{"compound": "Hf2TiV2Se10", "space_group": "P-3m1", "method": "PBEsol+DMFT", "maximum long-time d-shell magnetic moment in the paramagnetic phase [μB]": 1.151, "largest equal-time local magnetic moment of any d shell [μB]": 2.066, "quasiparticle mass enhancement factor m*/mb": 2.042}
{"compound": "Ir5CoAl4", "space_group": "P4/mmm", "system": "+1% biaxial strain in the (001) plane", "method": "PBEsol+DMFT", "maximum long-time d-shell magnetic moment in the paramagnetic phase [μB]": 1.817, "largest equal-time local magnetic moment of any d shell [μB]": 2.003}
{"compound": "Mn4HgO5", "space_group": "I4/m", "system": "on the lattice of Cd4HgO5", "method": "PBEsol+DMFT", "maximum long-time d-shell magnetic moment in the paramagnetic phase [μB]": 4.750, "largest equal-time local magnetic moment of any d shell [μB]": 4.779}
{"compound": "Pt3Mn4Cu", "space_group": "I4/mmm", "system": "at 15 GPa", "method": "PBEsol+DMFT", "maximum long-time d-shell magnetic moment in the paramagnetic phase [μB]": 3.168, "largest equal-time local magnetic moment of any d shell [μB]": 3.423}